## adsorbate-free hexagonal-phase La2O3(0001), ordered monolayer of the carboxylic acid C7H6O2 (R-COOH → RCOO* + H*, R = phenyl, H* on a surface anion), coverage 2.99 molecules nm⁻², 2 per surface cell
optB88-vdW on rev-vdW-DF2 geometries results
remark: this kind of calculation missed its lab check; such changes were mostly too negative; includes a rearrangement of the surface
vacuum level shift ΔE_vac on coating, excluding band bending: -0.98 eV

## bare (101)-oriented anatase TiO2 substrate, ordered monolayer of the carboxylic acid C12H24O3 (R-COOH → RCOO* + H*, R = 11-hydroxyundecyl, H* on a surface anion), coverage 5.17 molecules nm⁻², 2 per surface cell
BEEF-vdW on rev-vdW-DF2 geometries results
remark: this kind of calculation missed its lab check; such changes were mostly too negative
vacuum level shift ΔE_vac on coating, excluding band bending: 0.00 eV